[DFT-LDA] Mg₂SnGeO₆ (space group R3), Sn(Mg) (q = 0) (site 2 of 2), supercell size: 40 atoms, reference: pure elements (remark: doubtful: it includes the strain energy of another functional's geometry): formation enthalpy = 5.63 eV
[DFT (PBE)] Ge5Si3 (space group P3m1), neutral H interstitial, 32-atom cell, Ge-rich (remark: doubtful: it includes the strain energy of another functional's geometry): formation enthalpy = 1.57 eV
[DFT (PBEsol)] AuCu₃O₂ (space group R3̄m), (0001) face, slab thickness = 11.6 Å: surface energy = 0.50 J m-2
[DFT-LDA] TiNbRu4Al2 (space group R-3m), neutral Ti-on-Nb antisite, 32-atom cell (remark: doubtful): N(E) within ~0.4 eV of E_F = 0.536 states/eV per atom
[r2SCAN+D3(BJ)] SnPtS2Se2 (space group Imm2), Cl substituting for S (next to 2 Pt and 1 Sn), 6.25% Cl: calculated largest eigenvalue gap in the neighborhood of the Fermi level = 0.373 eV, calculated energy of the lowest unoccupied state relative to the highest occupied state = 0.000 eV
[DFT (PBEsol)] GaAlS₃ (space group Cm): ΔH_f = -0.84 eV atom⁻¹
[DFT-LDA] MoSSe (space group P3̄m1), 2D slab, 3 ML (remark: doubtful): ionization potential = 4.71 eV
[rev-vdW-DF2] ScAgGe (space group P6̄2m), (101̄0) face, slab thickness = 3.9 Å: electron work function = 4.23 eV